Relaxed structures from a DFT study of B on N's site in BN (F-43m)

They can include metastable forms, forms that only their symmetry keeps from distorting, and reference structures, such as a clean host or a free molecule. Many lattices were held, and may come from another functional. Learned potentials proposed many of the starting structures, and made any amorphous part.

A supercell with the defect (109 B and 107 N atoms, charge +3, net moment 1 μB), relaxed in HSE06:
216
Lattice="0 10.8294 0 -10.8294 0 0 0 0 10.8294" pbc="T T T"
B -9.02 1.825 0.011
B -5.41 1.807 0.003
B -7.216 3.617 0.002
B -3.614 3.615 0.009
B -0.006 3.621 0.006
B -9.027 5.412 0
B -5.41 5.412 0.005
B -1.808 5.416 0.001
B -7.195 7.193 0.021
B -3.611 7.216 0.001
B -5.406 9.019 0.004
B -7.191 10.825 0.003
B -3.622 10.827 0.003
B -1.857 1.837 0.065
B -0.05 0.084 0.202
B -8.86 8.863 0.174
N -9.918 0.928 0.94
N -6.318 0.9 0.902
N -2.711 0.899 0.91
N -8.122 2.709 0.901
N -4.512 2.707 0.903
N -0.905 2.702 0.906
N -9.929 4.512 0.901
N -6.316 4.512 0.902
N -2.706 4.512 0.903
N -8.121 6.314 0.905
N -4.511 6.317 0.903
N -0.899 6.323 0.898
N -9.926 8.139 0.89
N -6.315 8.119 0.906
N -2.705 8.126 0.9
N -8.135 9.932 0.892
N -4.513 9.926 0.904
N -0.901 9.926 0.923
B -9.023 0.002 1.835
B -5.412 0 1.808
B -1.825 0.007 1.838
B -7.216 1.808 1.807
B -3.62 1.812 1.818
B -0.009 1.833 1.846
B -9.023 3.617 1.809
B -5.413 3.613 1.807
B -1.814 3.62 1.816
B -7.212 5.409 1.811
B -3.61 5.416 1.807
B -0.002 5.415 1.804
B -9.007 7.193 1.832
B -5.406 7.213 1.812
B -1.806 7.219 1.804
B -10.828 9.025 1.83
B -7.193 9.005 1.834
B -3.612 9.022 1.808
N -8.12 0.902 2.71
N -4.514 0.903 2.708
N -0.905 0.907 2.718
N -9.926 2.717 2.718
N -6.316 2.708 2.704
N -2.707 2.708 2.711
N -8.12 4.514 2.707
N -4.511 4.513 2.707
N -0.901 4.513 2.707
N -9.926 6.317 2.706
N -6.316 6.317 2.708
N -2.706 6.317 2.704
N -8.12 8.12 2.712
N -4.513 8.121 2.706
N -0.899 8.121 2.706
N -9.925 9.928 2.715
N -6.32 9.927 2.708
N -2.712 9.926 2.712
B -7.218 0.001 3.612
B -3.616 0 3.612
B -0.005 0 3.618
B -9.022 1.81 3.61
B -5.41 1.811 3.606
B -1.81 1.81 3.62
B -7.21 3.618 3.603
B -3.609 3.614 3.612
B -0.001 3.617 3.616
B -9.018 5.417 3.611
B -5.41 5.416 3.61
B -1.807 5.413 3.609
B -7.213 7.215 3.617
B -3.611 7.215 3.607
B -0.002 7.215 3.612
B -9.025 9.022 3.62
B -5.414 9.02 3.611
B -1.811 9.019 3.611
N -9.926 0.904 4.514
N -6.315 0.905 4.508
N -2.709 0.903 4.513
N -8.115 2.714 4.508
N -4.509 2.709 4.51
N -0.897 2.707 4.52
N -9.924 4.515 4.515
N -6.314 4.516 4.51
N -2.705 4.51 4.513
N -8.122 6.32 4.513
N -4.513 6.316 4.511
N -0.902 6.311 4.509
N -9.929 8.12 4.512
N -6.32 8.123 4.514
N -2.712 8.117 4.507
N -8.124 9.931 4.517
N -4.52 9.926 4.506
N -0.906 9.924 4.511
B -9.032 0 5.403
B -5.41 0.003 5.406
B -7.188 1.827 5.384
B -3.609 1.808 5.411
B 0.001 1.798 5.406
B -9.005 3.637 5.392
B -5.403 3.619 5.407
B -1.805 3.61 5.416
B -7.212 5.424 5.41
B -3.61 5.412 5.411
B -0.002 5.414 5.414
B -9.026 7.219 5.414
B -5.417 7.217 5.412
B -1.815 7.205 5.402
B -7.221 9.024 5.414
B -3.626 9.016 5.399
B -0.012 9.011 5.401
B -1.818 10.822 5.402
N -8.117 0.911 6.317
N -4.514 0.905 6.311
N -0.899 0.9 6.318
N -9.915 2.698 6.328
N -6.308 2.716 6.311
N -2.703 2.705 6.32
N -8.117 4.522 6.314
N -4.51 4.513 6.317
N -0.897 4.505 6.321
N -9.929 6.318 6.317
N -6.32 6.321 6.319
N -2.71 6.309 6.315
N -8.128 8.129 6.323
N -4.521 8.118 6.314
N -0.916 8.109 6.304
N -9.934 9.924 6.314
N -6.317 9.931 6.314
N -2.73 9.92 6.297
B -8.857 1.962 7.063
B -7.176 0.017 7.196
B -5.398 1.815 7.21
B -1.81 1.803 7.214
B -10.825 3.619 7.226
B -7.188 3.644 7.199
B -3.607 3.612 7.218
B -9.025 5.424 7.219
B -5.412 5.419 7.215
B -1.809 5.408 7.216
B -7.222 7.222 7.221
B -3.625 7.204 7.212
B -0.017 7.204 7.202
B -9.035 9.022 7.209
B -5.415 9.019 7.216
B -1.872 8.974 7.165
B -3.627 10.824 7.203
B -0.051 10.775 7.163
N -0.995 9.896 8.049
N -6.305 0.91 8.117
N -2.723 0.902 8.115
N -8.116 2.71 8.114
N -4.509 2.711 8.123
N -0.891 2.694 8.125
N -9.926 4.513 8.123
N -6.316 4.518 8.122
N -2.704 4.505 8.125
N -8.13 6.327 8.127
N -4.518 6.311 8.122
N -0.907 6.314 8.12
N -9.94 8.133 8.12
N -6.322 8.124 8.128
N -2.729 8.105 8.112
N -8.109 9.929 8.127
N -4.517 9.924 8.119
N -10.025 0.703 8.302
B -8.783 0.153 8.888
B -0.113 8.95 8.93
B -5.403 -0.001 9.023
B -7.17 1.836 9.01
B -3.619 1.806 9.024
B -0.013 1.849 9.046
B -9.028 3.626 9.023
B -5.406 3.619 9.023
B -1.805 3.613 9.03
B -7.223 5.419 9.024
B -3.612 5.411 9.024
B -0.006 5.415 9.023
B -9.042 7.217 9.025
B -5.415 7.214 9.025
B -1.828 7.2 9.013
B -7.195 9.026 9.034
B -3.628 9.009 9.018
B -1.895 10.796 8.983
B -10.512 10.555 9.442
N -0.888 0.841 9.9
N -8.097 0.916 9.931
N -4.513 0.902 9.928
N -9.928 2.703 9.927
N -6.31 2.715 9.925
N -2.698 2.693 9.931
N -8.125 4.511 9.924
N -4.509 4.511 9.928
N -0.902 4.51 9.928
N -9.931 6.321 9.925
N -6.321 6.316 9.928
N -2.711 6.314 9.926
N -8.14 8.143 9.93
N -4.517 8.118 9.927
N -0.914 8.125 9.92
N -6.312 9.927 9.929
N -2.721 9.92 9.923
B -0.004 7.213 10.817
B -1.816 9.021 10.828
